Computed values

1. Ta<sub>4</sub>WRu, film with its surfaces parallel to the (110) planes, about 9 Å thick, with osmium in place of the outermost ruthenium: DFT-PBEsol average DOS within approximately ±0.2 eV of the Fermi level 0.761 states/eV per atom
2. CoPTe (Pmn21), neutral Co-on-P antisite, 24-atom cell: DFT-HSE06 (remark: doubtful: the average over energy may be far from the value at the Fermi level itself, and can even change the other way) average DOS within approximately ±0.4 eV of the Fermi level 0.044 states/eV per atom
3. Hg<sub>2</sub>ZnTe<sub>3</sub>(100) surface (I-4m2), thickness t = 4.5 Å: DFT-HSE06 calculated band gap 2.11 eV
4. Ba<sub>2</sub>Ca<sub>2</sub>Cd<sub>2</sub>AsPBi<sub>2</sub> (Cm): PBEsol+D3(BJ) (remark: doubtful: it includes the strain energy of another functional's geometry) mixing enthalpy with respect to Cmc21 BaCaCdAsBi and Cmc21 BaCaCdPBi 0.576 meV/atom
5. geikielite (MgTiO<sub>3</sub>) (R-3), (10-11) surface plane, thickness t = 16.7 Å: HISS calculated band gap 5.95 eV; vs lab value: bulk MgTiO3 (geikielite, R-3): band gap 3.7 eV
6. lacunar spinel Mo<sub>4</sub>GaS<sub>8</sub> (F-43m): TM (remark: doubtful: the cells may differ in a second way, such as a distortion that only some of them made, so their differences needn't come from the stated change) average DOS within approximately ±0.4 eV of the Fermi level 0.487 states/eV per atom
7. PtCu<sub>2</sub>(10-10) surface (P-3m1), thickness t = 4.6 Å: HSE12s average DOS within approximately ±0.2 eV of the Fermi level 0.395 states/eV per atom
8. Dy2Pd2Cd (P4/mbm): DFT-r2SCAN (remark: doubtful: the cell isn't fully relaxed) average DOS within approximately ±0.2 eV of the Fermi level 1.471 states/eV per atom, DOS spin polarization near E<sub>F</sub> -62.44 %, largest single-site spin moment (m<sub>max</sub>) 4.675 μB
9. Zr<sub>4</sub>NO(110) surface (I4<sub>1</sub>md), thickness t = 10.7 Å: DFT-PBEsol work function Φ 3.47 eV
10. IrSn<sub>2</sub>(311) surface (Fm-3m), thickness t = 5.7 Å: HSEsol average DOS within approximately ±0.2 eV of the Fermi level 0.427 states/eV per atom
11. Cd<sub>2</sub>HgSTe<sub>2</sub> (I-4m2): DFT-PBEsol unit cell dimension a 4.455 angstrom, length of lattice vector c 18.66 angstrom
12. δ-Mn<sub>2</sub>GeO<sub>4</sub>(010) surface, thickness t = 4.6 Å: DFT-HSE06 (remark: not the ground state) electron affinity (EA) 3.09 eV
13. LiNbO3-type ZnTiO<sub>3</sub>, substitutional Re on the Ti site, 1/8 substitution: MACE-MPA-0 (machine-learned potential) substitution energy E<sub>sub</sub> 5.75 eV
14. Pd<sub>3</sub>Au<sub>7</sub> (C2/m), neutral Pd vacancy defect (next to 12 Au), supercell of 30 atoms, under gold-rich conditions: r²SCAN+SOC (remark: doubtful: it includes the strain energy of another functional's geometry) defect formation enthalpy ΔH<sub>f</sub> 0.55 eV
15. CaLaY2Ru (P4/mmm): AM05 average DOS within approximately ±0.4 eV of the Fermi level 1.032 states/eV per atom
16. Y3Rh2NiIn3 (P31m), Lu substituting for Y, 1 in 9: BEEF-vdW (remark: doubtful: it includes the strain energy of another functional's geometry) substitution energy E<sub>sub</sub> 0.16 eV
17. SrRhF<sub>6</sub>(11-20) surface (R-3m), thickness t = 10.8 Å: CHGNet 0.3.0 (machine-learned potential) specific surface energy 0.05 J m-2
18. Fr<sub>2</sub>MgF<sub>4</sub>(100) surface (I4/mmm), thickness t = 8.4 Å: HISS valence band maximum below the vacuum level 8.06 eV
19. ScTi<sub>4</sub>In<sub>5</sub>(101) surface (P4/mmm), thickness t = 11.9 Å: DFT-r2SCAN (remark: doubtful) average DOS within approximately ±0.2 eV of the Fermi level 0.527 states/eV per atom, DOS spin polarization near E<sub>F</sub> -3.55 %, largest single-site spin moment (m<sub>max</sub>) 1.454 μB
20. RhCo2Al3 (P4/mmm), neutral Co-on-Rh antisite, 24-atom cell, from the pure elements: DFT-PBEsol defect formation enthalpy ΔH<sub>f</sub> 1.00 eV
21. Y4Cd2MgZnAs4O4 (I-42m): DFT (LDA) direction-averaged hole mass m<sub>h</sub> (harmonic mean) 0.377 m0
22. ScNiAl<sub>2</sub> (Cmcm): r²SCAN+rVV10 average DOS within approximately ±0.2 eV of the Fermi level 0.385 states/eV per atom
23. Ti<sub>4</sub>Ru<sub>5</sub>Al(101) surface (P4/mmm), thickness t = 11.9 Å: DFT-r2SCAN work function Φ 3.54 eV
24. Mg2AuAg (Fm-3m), (110) surface, 6.9 Å film: DFT-r2SCAN specific surface energy 0.92 J m-2